First-principles data

Ge2La2NiPd in P-6m2 by r²SCAN (remark: metallic, and in good metals electrons carry most of the heat) => Pugh ratio (K/G) 3.18, P-wave velocity VP 4.21 km s⁻¹, transverse wave speed cT 1.98 km s⁻¹, average elastic wave velocity vm 2.23 km s⁻¹, characteristic Debye temperature Θ 236 K, minimum lattice thermal conductivity κ_min 0.57 W m⁻¹ K⁻¹
Ag3NO3Se in R3c by r²SCAN => zz component of the Ag electric-field-gradient tensor in its principal axis system -16.6 ×10²¹ V/m², quadrupole asymmetry parameter for silver 0.32, zz component of the N electric-field-gradient tensor in its principal axis system 8.68 ×10²¹ V/m², quadrupole asymmetry parameter for nitrogen 0.00, N quadrupolar coupling magnitude 4.29 MHz, highest nuclear quadrupole resonance frequency of nitrogen 3.22 MHz
Cd2O6Rb2Te in C2/m by r²SCAN => tellurium 5p occupation number per atom 1.3, occupied Te 5p band center relative to the valence band maximum -4.69 eV, oxygen 2p occupation number per atom 5.2, occupied O 2p band center relative to the valence band maximum -2.11 eV
CeAuZn in Pnma by r²SCAN => density of states at the Fermi energy 0.58 per eV per atom
C6H10CoO6 in C2/c by r²SCAN+U+rVV10 => cobalt 3d occupation number per atom 7.2, occupied Co 3d band center relative to the valence band maximum -2.06 eV, hydrogen 1s occupation number per atom 0.6, occupied H 1s band center relative to the valence band maximum -5.24 eV, carbon 2p occupation number per atom 2.6, occupied C 2p band center relative to the valence band maximum -5.24 eV
Ag2Br2CO2 in C2/m by r²SCAN+rVV10 shifted to the HSE06 gap => direct-transition absorption onset at α = 1 × 10⁴ cm⁻¹ 3.04 eV, calculated absorption onset energy minus bandgap 0.03 eV, direct-transition absorption onset at α = 10 × 10⁴ cm⁻¹ 5.05 eV, direct optical absorption coefficient α at λ = 589 nm 0.00 per μm, limiting efficiency of a 0.5-micrometre-thick solar cell based on the direct absorption spectrum 4.0 %
K3Np2RbTe6 in C2/m by HSE => calculated energy band gap 1.02 eV
Ac2MgMnS5 in Cmc2_1 by r²SCAN => formation energy -2.03 eV/atom
Co2TiGe in Fm-3m by r²SCAN => net magnetic moment μ 0.50 μ_B/atom [expt.: saturation moment per atom 0.485 μB (L2_1)]
AgCs2P in Cmcm by r²SCAN+rVV10 => cesium 5p occupation number per atom 5.9, occupied Cs 5p band center relative to the valence band maximum -9.84 eV, silver 4d occupation number per atom 9.8, occupied Ag 4d band center relative to the valence band maximum -4.22 eV, phosphorus 3p occupation number per atom 4.6, occupied P 3p band center relative to the valence band maximum -1.20 eV
Cs3Au3Bi2 in R-3m by r²SCAN+rVV10 => me* in the ab plane 0.31 m0, electron m* (∥ c) 0.70 m0
Al3OsSc3Si2 in P-62m by r²SCAN => mean ε2 over 800–2500 nm (interband only, no Drude term) 21
Be2F8NaRb3 in P-3m1 by r²SCAN shifted to the HSE06 gap => static refractive index n(0) 1.40, ε∞ 1.96, 589 nm refractive index 1.40, birefringence Δn at long wavelengths 0.002, optical anisotropy Δn (589 nm) 0.002, Abbe number (νd) 120
DyGe2Mn2 in I4/mmm by r²SCAN => closest Mn–Ge contact distance 2.50 angstrom, closest Dy–Ge contact distance 3.14 angstrom
YIrSn in Pnma by r²SCAN => ρλ figure of merit along the worst transport axis 31.2 ×10⁻¹⁶ Ω m²
Na8BaSr3 in P3m1 by r²SCAN => mean atomic volume 44.4 Å^3/atom
Ag4Ba2Ga3Sn in P-4m2 by r²SCAN => average partial charge on barium by Bader partitioning 1.28 e, average partial charge on silver by Bader partitioning -0.56 e, average partial charge on gallium by Bader partitioning -0.06 e, average partial charge on tin by Bader partitioning -0.14 e
ZnVF6 in C2/m by r²SCAN+U => zinc 3d occupation number per atom 9.9, occupied Zn 3d band center relative to the valence band maximum -4.24 eV, vanadium 3d occupation number per atom 2.7, occupied V 3d band center relative to the valence band maximum -4.05 eV, fluorine 2p occupation number per atom 5.6, occupied F 2p band center relative to the valence band maximum -4.16 eV
Ag2AuInLa4 in R-3m by r²SCAN => formation energy -0.51 eV/atom
Er2Mg3Ru in P4/mmm by r²SCAN => formation energy -0.27 eV/atom
AgF8Na2Zn in P-1 by r²SCAN => hole effective mass at 3 degrees from the crystallographic c direction 2.3 m0
CrMnPtZn in F-43m by r²SCAN => chromium 3d density of states at the Fermi energy per eV per chromium atom 0.85, manganese 3d density of states at the Fermi energy per eV per manganese atom 0.23, platinum 5d density of states at the Fermi energy per eV per platinum atom 0.22, zinc 3d density of states at the Fermi energy per eV per zinc atom 0.007
Al5Ge8Yb7 in C2/m by r²SCAN => germanium 4s occupation number per atom 1.2, centre of gravity of the occupied Ge 4s states with respect to the Fermi energy -8.73 eV, germanium 4p occupation number per atom 2.9, centre of gravity of the occupied Ge 4p states with respect to the Fermi energy -2.81 eV
AuCu3Zn6 in P2_1/m by r²SCAN => density of states at the Fermi energy 0.24 per eV per atom
ZrTiAu2Ge4 in P4mm by r²SCAN => calculated energy band gap 0.00 eV
Al3C3Hf2Ta4 in C2/c by r²SCAN => ρλ figure of merit along the worst transport axis 38.3 ×10⁻¹⁶ Ω m²
LiTl3Cl6 in P21/c by r²SCAN+rVV10 => m* of holes at 2° from the normal to (001) 1.3 m0, hole effective mass along b 1.6 m0, mh* (2° from a) 4.3 m0
Pd3S in I-4 by r²SCAN => mean atomic volume 15.0 Å^3/atom
Ba4O12Ru3Sc in R-3m by HSE => calculated energy band gap 1.53 eV
AsI6KTl2 in R3 by r²SCAN+rVV10 => potassium 3p occupation number per atom 6.0, occupied K 3p band center relative to the valence band maximum -13.13 eV, thallium 6s occupation number per atom 2.0, occupied Tl 6s band center relative to the valence band maximum -3.96 eV, thallium 6p occupation number per atom 0.9, arsenic 4s occupation number per atom 2.0
Br7Sb3Se in P3m1 by r²SCAN+rVV10 => electron effective mass 0.45 m0
LaTe2 in P4/nmm by r²SCAN+rVV10 => average partial charge on lanthanum by Bader partitioning 1.71 e, average partial charge on tellurium by Bader partitioning -0.85 e